monolayer PtSe2 on a polar monolayer of α-In2Se3-type Ga2Se3, 1×1 on 1×1 cells, the polar layer strained to fit, the polar layer's dipole away from PtSe2, which lies on its sixfold side by rev-vdW-DF2 (remark: not checked against measurements) → interlayer E_bind 20.08 meV/Å^2, interlayer spacing d (between the facing atomic planes) 2.890 angstrom, electrostatic potential offset of the upper vacuum from the lower vacuum -1.247 V
loss of one I atom from adsorbed Al(CH3)I to the Al/Sc-terminated Al3Sc(111) surface, leaving Al(CH3)* and I* by optB88-vdW//rev-vdW-DF2 (remark: this method puts whole depositions too far uphill) → ΔE_rxn (species adsorbed separately) -0.11 eV
bare Co(0001), C atom (in C4H9S; bonded to 3 H and C) of reacted BuSH (split into C4H9S (on Co) and H (on Co)), coverage 1.19 per nm² by PBEsol ΔSCF on r2SCAN+rVV10 geometries (remark: its lab check passed, but had no case like this; other products may be lower; the hole is probably overscreened in this small cell) → C 1s XPS peak position on a Fermi-referenced binding-energy scale calibrated with one measured line 284.45 eV
Ru_6 on O-terminated TiN(111), O filling every site of the next N layer, lowest form found, unreacted with the surface by r2SCAN+rVV10 (remark: this method missed its lab check; an idealized termination) → cluster binding energy per atom vs. separated adatoms on the surface (positive = bound) 1.20 eV, binding energy of one atom to the rest of the adsorbed cluster, relative to an isolated adatom (positive if bound) 2.51 eV, energy per atom above the bulk-metal reference 2.58 eV, Eb = (E_slab + n E_atom − E_cluster/slab)/n 4.09 eV, reaction energy for dissociation into adsorbed fragments of 3 and 3 atoms 4.97 eV
gas-phase reaction Hf(CH3O)3Cp + SiH(NH2)3 → HfH(CH3O)2Cp + Si(NH2)3(OCH3), second reactant: a molecular model of a hydride on nitride; surface modeled: silicon nitride by ωB97M-V//ωB97X-D3(BJ) (remark: not checked against measurements) → ΔrH(298 K) 27.9 kJ/mol, reaction Gibbs energy ΔrG at 100 °C and 1 bar 29.4 kJ/mol, reaction Gibbs energy ΔrG at 200 °C and 1 bar 29.3 kJ/mol, reaction Gibbs energy ΔrG at 300 °C and 1 bar 29.1 kJ/mol, reaction Gibbs energy ΔrG at 400 °C and 1 bar 28.7 kJ/mol
the reaction cyclo[CH(SiCl3)CHCHCHCH]* → cyclo[CH(SiCl2)CHCHCHCH]* + Cl* on Co/Si-terminated CoSi(100) by rev-vdW-DF2 (remark: this method missed its lab check; DFT didn't follow the whole path) → intrinsic activation energy of the surface step, from the adsorbed reactant 0.69 eV, transition-state energy referenced to the vapor-phase reactant -0.89 eV
single interstitial Mo atom in a-SiO2, charge 0, mean over cells' lowest sites by HSE06 on r2SCAN geometries (remark: not checked against measurements; a learned potential made the glass) → solution energy relative to a free molybdenum atom -0.76 eV
β-gallium oxide, interstitial N atom (N_i), charge +2, spin 1/2, about C1 symmetry, nucleus: Ga with 6 O at 1.89 to 2.21 Å, 2.78 Å from the atom with the most spin by PBEsol on HSE06 geometries (remark: the isotropic part lacks core polarization) → A_iso(⁶⁹Ga) 54.9 MHz, ⁶⁹Ga anisotropic hyperfine parameter b (A∥ = a + 2b) 2.54 MHz
clean RuAl(110), C atom (in C2H5N; bonded to 2 H and N, and to Ru of the surface) of reacted Ta(NMe2)5 (split into C8H24N4Ta (on Al and Ru), C2H5N (on Al and Ru) and H (on Ru)), coverage 1.00 per nm² by RPBE ΔSCF on r2SCAN+rVV10 geometries (remark: not checked against measurements; other products may be lower) → C 1s binding energy shift relative to C bonded to 3 H and N in gas-phase Ta(NMe2)5, with the work function of the adsorbate-free surface added -1.08 eV
fcc iridium, migration of the In_Ir–V_Ir pair, path: the lowest for long-range travel by r2SCAN → migration energy barrier 2.84 eV
gaseous GaF2I, name: difluoroiodogallium by binary-encounter-Bethe (BEB) theory on Hartree-Fock orbitals with an ωB97M-V threshold (remark: not checked against measurements) → σ_max (total electron-impact ionization) 8.62 Å², incident electron energy at maximum ionization cross section 82 eV
cleavage of the Hf–O bond by NH3 in water for the Hf(OH)3-OHf(OH)3 cluster model of HfO2, 3 further explicit waters, etchant at 1 mol/L, a path on which the metal first binds the new group by ωB97M-V/SMD//B3LYP-D4 (remark: this method missed its lab check; includes the metal's uptake of water; the metal may hold too few waters; forms with a further bridge, which can be much lower, were left out) → ΔE_elec of the reactant complex vs. separated reactants -167.1 kJ/mol, electronic energy ΔE of the first TS (formation of the hafnium-nitrogen bond) with the isolated reactants as zero -137.2 kJ/mol, Eel(intermediate) − Eel(separated reactants) with the bond intact and a new non-H2O ligand on the metal -193.4 kJ/mol, electronic energy of TS2 (Hf-O bond cleavage) relative to the separated reactants -130.7 kJ/mol, electronic energy ΔE of the product complex referenced to the free reactants -137.6 kJ/mol
[CoCl(H2O)5]⁺(aq) + Cl⁻(aq) ⇌ [CoCl2(H2O)4](aq) + H2O by ωB97M-V/SMD//B3LYP-D4 with 12 explicit outer waters (remark: this method missed its lab check; the method's mean absolute error on like measurements is 1.8 log units) → log K for binding at 25 °C -1.4, standard free energy of reaction (ΔG°_r, 25 °C) 8.2 kJ/mol
H-terminated Si(001)-(2×1) with one subsurface C atom directly below the reaction site, reaction Si3H8(g) + H* → SiH3* + Si2H6(g) (exchange with a surface group; the molecule's Si atom gives one of its own H atoms to the leaving group, and takes the surface's) at a surface Si atom, 2.36 nm² cell by ωB97M-V//r2SCAN+rVV10 (remark: not checked against measurements; a lower path may exist; the saddle covers only part of the step) → Ea from the adsorbed state 1.98 eV, ETS relative to separated reactants 1.38 eV, barrier for the back reaction of the adsorbed products 1.89 eV, overall activation energy, largest rise from any state to a later one, with desorption included 1.98 eV
TiCl4 adsorbed on Si-terminated TiSi(210) (axes b < c < a) by rev-vdW-DF2 → shortest interfacial Ti–Si bond, adsorbate Ti to surface Si 2.53 angstrom, shortest Ti(adsorbate)–Ti(surface) bond length 3.10 angstrom, shortest interfacial Cl–Ti bond, adsorbate Cl to surface Ti 2.37 angstrom, longest Ti-Cl bond length in the adsorbate 2.45 angstrom
diamond cubic Si (space group Fd-3m), Sb on Si's site next to interstitial H, net spin 0 μB at charge +2 and 1 μB at charge +1 by DD-r2SCAN (remark: one charge is never the lowest (negative U); the pair isn't bound at some charges) → double donor level (2+/1+) above Ev 0.57 eV, double donor level (2+/1+) below Ec 0.57 eV
C2H6 adsorbed on HfN(100) exposing both Hf and N atoms by rev-vdW-DF2 (remark: the program warned about an electronic state) → change in zero-point energy upon adsorption 0.02 eV, sum of net atomic Bader charges over the adsorbate -0.07 e, adsorption-induced work function shift Δφ for a surface area of 1.03 nm² per adsorbate -0.20 eV, largest harmonic frequency of the adsorbed species 3010 cm⁻¹
the gas-phase reaction HfCpCl3 + Si(OH)(OSiH3)3 → Hf(OSi(OSiH3)3)CpCl2 + HCl, second reactant: a molecular model of a lone silanol; surface modeled: silica by ωB97M-V//ωB97X-D3(BJ) (remark: not checked against measurements; the saddle lies below the separated products) → 298 K activation enthalpy for the singlet channel measured from the separated-reactant asymptote -12.6 kJ/mol
bare Ru(0001), inhibitor layer of acetic acid (bound by AcOH → C2H3O2* + ½ H2), 1.57 nm² cell, 0.6 molecules per nm² by r2SCAN+rVV10 → θ_vdW 0.10, diameter of the largest pinhole in the layer 11.1 angstrom, mean height of the topmost atoms of the molecules above the surface 4.6 angstrom
bond scission of adsorbed BH2Br that gives BH2* and Br* on molybdenum (110) by rev-vdW-DF2 (remark: this method missed its lab check; the saddle is mainly another motion than the bond's breaking) → intrinsic activation energy of the surface step, from the adsorbed reactant 0.03 eV, transition-state energy referenced to the vapor-phase reactant -2.92 eV
butane adsorbed on hydroxylated α-Al2O3(0001), with 15.3 bridging OH per nm², coverage 0.73 per nm², intact by r2SCAN+rVV10 (remark: not checked against measurements) → adsorption energy (negative if bound) -0.42 eV
GeSi3 (space group P-4m2), B on Ge's site, an ordered alloy by r2SCAN with HSE06 band edges + a hydrogenic model with r2SCAN's band mass (remark: this method missed its lab check) → acceptor level (0/1-) above Ev 0.03 eV, acceptor level (0/1-) below Ec 0.90 eV
gaseous Sb(OMe)⁺, cation of: methoxoantimony by ωB97M-V//ωB97X-D3(BJ) → spin multiplicity of the lowest electronic state 2
electron-induced dipolar dissociation of gaseous SnOI into O⁻ and SnI⁺ by ωB97M-V//ωB97X-D3(BJ) (remark: not checked against measurements) → thermochemical onset at 0 K 8.89 eV